r2SCAN run on β-ZrSi, +1.5% [100] uniaxial strain finished: electronic DOS in a window of about ±0.2 eV centered on the Fermi energy = 0.256 states/eV per atom, avg. Fermi velocity vF = 4.965 10⁵ m/s, energy difference ΔE with respect to the unstrained lattice = 2.147 meV/atom, applied uniaxial stress (σ > 0 for tension) = 2.625 GPa
r2SCAN run on magnesium iridium germanide MgIr2Ge2 [Pmmn, orthorhombic] finished: atomic volume = 16.3 Å³ per atom
r2SCAN run on LiGeP [P6_3mc, hexagonal] finished: hole eff. mass (directional harmonic avg.) = 0.478 m0
BEEF-vdW run on SiSn [I-4, tetragonal], biaxial ε∥ = -0.8%, (001) plane (remark: doubtful) finished: effective mass of electrons = 0.13 m0